First-principles data

1. NaNO₂ (Imm2, #44): DFT-r2SCAN minimum nitrogen–oxygen bond distance d_min 1.26 angstrom, minimum sodium–oxygen bond distance d_min 2.44 angstrom
2. LiSrSmS3 (C2/m): DFT-r2SCAN abs(CQ) for Sr 23.7 MHz, highest pure quadrupole resonance frequency of strontium 3.93 MHz
3. RbNa₅Be₈O₁₁ (P1̄, #2): DFT-r2SCAN bulk modulus K 73 GPa
4. Mn₂VO₆ (P4₂/mnm, #136): DFT-HSE06 theoretical band-gap energy 1.21 eV